{"compound": "amorphous multicomponent oxide with In, Ga and Zn cations in a mole ratio of 3:1:2", "system": "O atom (neighbours Zn at 1.94 Å (which has 5 O), In at 2.12 Å (5 O), In at 2.31 Å (6 O), In at 2.33 Å (6 O)), quenched sample no. 1, free of defects", "method": "r²SCAN ΔSCF", "remark": "not checked against measurements; a learned potential made the glass", "O 1s binding energy relative to the average for oxygen in the defect-free film [eV]": 0.21}